Computed values

With DFT (r2SCAN), we obtain for antimony at an interstitial site (Sbᵢ) in 4H-SiC in P6₃mc (at the lowest point of the migration energy curve) (remark: a rival form or path lies close; not checked against measurements) a defect relaxation volume in charge state +3 at E_F = E_VBM of 21.4 Å³ and a relaxation volume ΔV_rel of the +3 charge state, Fermi energy at the conduction band edge of 22.4 Å³.